Computed values

Q: What does r2SCAN give for the NiPtV(100) surface in Ama2, No. 40?
A: The vacuum work function is 5.0 eV.